{"formula": "Ru₂Co₃Ag", "sg": "P4/mmm", "xc": "MACE-MPA-0 (machine-learned potential)", "elastic constant C44 [GPa]": 102.9, "Poisson's ratio (Hill average)": 0.264, "longitudinal speed of sound in a polycrystal [km/s]": 5.400, "transverse speed of sound in a polycrystal [km/s]": 3.056, "elastic Debye temperature [K]": 429.1}
{"formula": "Bi₃AsS₆", "sg": "R3m", "xc": "HSE06+D3(BJ)", "theoretical band gap [eV]": 0.9}
{"formula": "η-AuSn₄", "sg": "Ccce", "xc": "HSE03+SOC", "density of states within about 0.2 eV of the Fermi level [states/eV per atom]": 0.408}
{"formula": "BaPdZnSi", "sg": "R3m", "xc": "optPBE-vdW", "volume [Å³ per atom]": 24}
{"formula": "V₆CN₅", "sg": "Amm2", "xc": "optB88-vdW", "remark": "doubtful: it includes the strain energy of another functional's geometry", "formation energy [eV per atom]": -1.0}
{"formula": "Ca₂MgSbAs", "sg": "Cmc2₁", "xc": "DFT (PBEsol)", "remark": "doubtful", "mean electronic relative permittivity": 10.64, "long-wavelength refractive index (mean over directions)": 3.263}
{"formula": "Ti₄NbS₅Se₅", "sg": "P3m1", "xc": "r²SCAN+rVV10", "lowest optical phonon at the zone centre (negative if imaginary) [cm⁻¹]": 17.05}
{"formula": "Zn₂SnSiO₆", "sg": "R3", "xc": "DFT (PBEsol)", "remark": "without LO-TO splitting", "highest zone-center phonon frequency [cm⁻¹]": 743}